Computed values

GGA-PBE run on Mo3TlTe3 [P63/m], (0001) surface, 9.1 Å film finished: valence band maximum below the vacuum level = 4.47 eV
RPBE run on In2AsSb [P3m1], (11-20) surface, 4.4 Å film finished: valence band maximum below the vacuum level = 5.02 eV
GGA-PBE run on YScAl2N4(11-20) surface [R-3m], 7.8 Å film finished: valence band maximum below the vacuum level = 3.39 eV
GGA-PBE run on CdHgTe2(11-20) surface [P3m1], 11.7 Å film finished: valence band maximum below the vacuum level = 5.19 eV
GGA-PBE run on SnGeSi(010) surface [Cm], 4.2 Å film, hydrogen-capped finished: valence band maximum below the vacuum level = 5.00 eV
GGA-PBE run on monoclinic gallium sesquioxide(100) surface, 12.1 Å film finished: valence band maximum below the vacuum level = 7.04 eV
GGA-PBEsol run on chalcopyrite lithium selenoindate(110) surface [I-42d], 6.3 Å film finished: valence band maximum below the vacuum level = 5.75 eV
GGA-PBEsol run on ScInGaN3(11-20) surface [P3m1], 6.3 Å film finished: valence band maximum below the vacuum level = 4.56 eV
GGA-PBE run on Na2PtO2(010) surface [Immm], 4.6 Å film finished: valence band maximum below the vacuum level = 2.56 eV
GGA-PBEsol run on WSSe, neutral S-on-Se antisite in a sheet, 36-atom cell (remark: doubtful) finished: valence band maximum below the vacuum level = 5.82 eV
HSE06@PBE run on MgPbO2 [P4mm], two-dimensional (2D) nanosheet, 4 layers (remark: doubtful) finished: valence band maximum below the vacuum level = 5.21 eV
r²SCAN run on ZrPtS2Se2, two-dimensional (2D) nanosheet (remark: doubtful) finished: valence band maximum below the vacuum level = 5.92 eV